Calculated properties

Crystal & Case & Functional & d(H–F) of the forming bond [Å] & Mayer bond order of the incipient H···F bond \\
\hline
the transition state of the gas-phase protolysis WF6 + CH3CH2OH → W(CH3CH2O)F5 + HF & singlet path & ωB97X-D3(BJ) & 1.08 & 0.60 \\